optB88-vdW//rev-vdW-DF2 predicts that cyclo[C(CH)CCCHCH]* → CHC(C)CHCHC* on Si-terminated NiSi2(111) (remark: not checked against measurements; the surface itself rearranges) has a ΔrE for separately adsorbed species of 0.60 eV. RPBE//r2SCAN+rVV10 predicts that the reaction H* + H* → H2(g) (recombinative desorption) at the two atoms of one dimer (Si-H and Si-H) on otherwise clean 2×1 surface of fully strained Si0.5Ge0.5(001) on Si, in-plane strain −2.0% (2.36 nm² surface cell) (remark: not checked against measurements; one random arrangement of the alloy) has a reaction energy including product desorption of 1.53 eV, a reaction energy, final state = products on the surface before desorption of 1.56 eV and a product desorption energy of -0.03 eV. RPBE//rev-vdW-DF2 predicts that the reaction COOH* → COH* + O* on Mo(321) (remark: not checked against measurements) has a ΔrE for separately adsorbed species of -0.97 eV. r2SCAN+rVV10//rev-vdW-DF2 predicts that *CH3CH2CH2 → *CH3CHCH2 + *H over W(110) (remark: not checked against measurements) has a ΔrE for separately adsorbed species of -0.73 eV. optB88-vdW//r2SCAN+rVV10 predicts that the reaction HCOOH → O2CH* + H* (by O-H scission) on amorphous HfO2 surface with an OH density of 6.7 nm⁻² (1.19 nm² supercell) (remark: not checked against measurements; one patch of a glass that a learned potential made; other bonds change too) has a ΔEr for forming the adsorbed products from the non-interacting reactants of -1.38 eV. optB88-vdW//rev-vdW-DF2 predicts that the reaction Ru(hfac)2(CO)2* → Ru(CF3C(O)CC(CF3)O)(hfac)(CO)2* + H* on Ru(0001) (hfac: hexafluoroacetylacetonate) (remark: this method puts whole depositions too far uphill) has a ΔrE for separately adsorbed species of -0.73 eV. r2SCAN+rVV10//rev-vdW-DF2 predicts that CH2CHCH2 dissociation into CH2CH and CH2 on the Ni-terminated (100) surface of δ-Ni2Si (lattice axes b < a < c) (remark: not checked against measurements) has a ΔrE for separately adsorbed species of 0.72 eV. r2SCAN+rVV10 gives the reaction B-C + H2O → B-OH + H-C of one molecule with one B-C bond in H-containing amorphous SiBCN (8 at.% H, simulated as Si28B24N54C8H10) (mean of representative bonds, n = 3) (remark: this method missed its lab check on reaction energies; the glass is a bond-switching model; this glass's gap and easiest reactions may be those of defects; many such bonds gave no path) a ΔE_rxn (vs. free molecule + empty glass, negative = favourable) of -0.29 eV. rev-vdW-DF2 gives CH3C(CH3)N* → CH3C(CH2)N* + H* on the Si-terminated CoSi2(111) surface (remark: not checked against measurements) a ΔrE for separately adsorbed species of -0.02 eV. optB88-vdW//r2SCAN+rVV10 gives the reaction MeSO3H → O3SMe* + H* (by O-H scission; MeSO3H = methanesulfonic acid) on amorphous Al2O3 surface with an OH density of 7.2 nm⁻² (1.11 nm² supercell) (remark: not checked against measurements; one patch of a glass that a learned potential made; the slab has a lower form) a ΔEr for forming the adsorbed products from the non-interacting reactants of -1.63 eV. optB88-vdW//rev-vdW-DF2 predicts that the splitting of adsorbed CH2NH into adsorbed CH2N and one hydrogen adatom on the silicon-terminated (10-11) plane of hexagonal MoSi2 (remark: not checked against measurements) has a ΔrE for separately adsorbed species of 0.11 eV. RPBE//r2SCAN+rVV10 gives the etch step (*Ge)2GeCl2 → the surface without it + GeCl2(g) (GeCl2 leaving; once the site has reacted with 1 Cl2) on Cl-terminated Ge(100)-(2×1), one Cl per dimer atom (1.28 nm² surface cell) (remark: not checked against measurements; includes the strain of a crowded layer) a ΔEr for forming the adsorbed products, before they desorb of -0.46 eV.